Simulation summary

Task: estimate the r²SCAN result for La2Rh2Sn in P4/mbm.
Answer: principal EFG component V$_{zz}$ at the Sn site 5.80 ×10²¹ V/m² and EFG asymmetry parameter η at the Sn site 0.00

Task: estimate the r²SCAN result for Ni$_{2}$PdPt in No. 47.
Answer: principal EFG component V$_{zz}$ at the Ni site 2.88 ×10²¹ V/m², EFG asymmetry parameter η at the Ni site 0.44, size of the Ni NMR quadrupolar coupling C$_{Q}$ 11.3 MHz, Ni NQR frequency ν$_{NQR}$ (highest line) 5.82 MHz, principal EFG component V$_{zz}$ at the Pd site 1.67 ×10²¹ V/m² and EFG asymmetry parameter η at the Pd site 0.63